First-principles data

With transition-state theory on optB88-vdW//r²SCAN+rVV10, we obtain for tricarbonyl(trimethylenemethane)ruthenium adsorbed on a full inhibitor layer of pyridine (bound by pyridine → C5H4N* + ½ H2; 4.6 per nm²), less one molecule per cell, on bare Mo(110) (1.54 nm² cell, gas at 10 Pa) (remark: not checked against measurements; with estimated vibrations) a log10(equilibrium coverage) of the molecularly adsorbed species at 250 °C, as a fraction of sites and with reactions neglected of -8.3.

With PBE0-D3(BJ)//ωB97X-D3(BJ), we obtain for the gas-phase dissociation Co(CO)2(NO) → Co(CO)2 + NO (remark: not checked against measurements; the double hybrid and the other functionals disagree) a 0 K bond dissociation energy of 1.80 eV.

Calculations on an O atom (in Cl2HHfO; bonded to H and Hf, and to Hf of the surface; accepting an H bond from O) of the adsorbed product of the step O-HfCl3* + H2O → O-HfCl2(OH)* + HCl (earlier: HfCl4 binds at O-H and loses Cl as HCl) on non-crystalline HfO2 carrying 6.7 OH per nm² of surface (areal coverage of 0.84 per square nanometer) with r²SCAN ΔSCF on r²SCAN+rVV10 geometries (remark: its lab check passed, but had no case like this; one small patch, and a learned potential made the glass; the product may have lower forms) yield an O 1s core-electron binding energy (CEBE) from the adsorbate-free substrate's vacuum level on a scale anchored to one measured line of 536.48 eV, an O 1s BE shift from the substrate signal of 2.13 eV, an O 1s CLS in the initial-state approximation, relative to the substrate peak of 1.14 eV and an O 1s final-state shift vs. the substrate line of 0.99 eV.

With PBEsol ΔSCF on r²SCAN+rVV10 geometries, we obtain for a Mo atom (in C6H18MoN3; bonded to 3 N, and to 3 O of the surface) of reacted Mo(NMe2)4 (split into C6H18MoN3 (on O) and C2H6N (on Si)) on dried amorphous SiO2, with strained, exposed Si and 1.4 free OH per nm² (coverage 0.69 per nm²) (remark: not checked against measurements; one small patch, and a learned potential made the glass; the surface is metastable, as it has a lower form; other products may be lower; less sure for a transition metal in a compound) a core-level Mo 3d5/2 binding-energy shift (relative to Mo bonded to 4 N in gaseous Mo(NMe2)4) of 0.71 eV.